Computed values

| Crystal | Symmetry | Case | Method | Average volume per atom [Å³/atom] |
|---|---|---|---|---|
| AgCu₈ | P-31m, #162 | - | DFT-PBEsol | 12.0 |
| SrLaPt₂P₂ | P-3m1, #164 | +2% biaxial strain in the (0001) plane | DFT-r2SCAN | 22.2 |